First-principles data

- amorphous Ga-Zn oxide (Ga:Zn = 2:1), Ga atom (bonded to 4 O; 3.62 Å from the defect) at an O vacancy holding one H (charge +1; as H on metal; the missing O was bonded to 3 Ga; nearest metals Ga at 1.7 Å, Ga at 2.1 Å, Ga at 3.0 Å, Ga at 3.0 Å and Zn at 3.1 Å): DFT-r2SCAN (remark: not checked against measurements; a learned potential made the glass; without the cell's charged background, about 0.2 eV higher per unit of positive charge; with the core hole its sign may differ) initial-state Ga 1s core-level shift (CLS) from the mean Ga binding energy in the defect-free film 0.19 eV, initial-state Ga 1s core-level binding energy shift relative to the same atom in the defect-free structure -0.10 eV
- amorphous InGaZnO_x (In/Ga/Zn molar ratio 1/4/1), Ga atom (bonded to 4 O; 3.08 Å from the defect) at an O vacancy holding one H (charge +1; as H on metal; the missing O was bonded to 1 In and 2 Ga; nearest metals Ga at 2.0 Å, In at 2.1 Å, Ga at 2.2 Å, Ga at 3.1 Å and In at 3.6 Å): DFT-r2SCAN (remark: not checked against measurements; a learned potential made the glass; without the cell's charged background, about 0.2 eV higher per unit of positive charge; with the core hole its sign may differ) initial-state Ga 1s core-level shift (CLS) from the mean Ga binding energy in the defect-free film -0.31 eV, initial-state Ga 1s core-level binding energy shift relative to the same atom in the defect-free structure -0.16 eV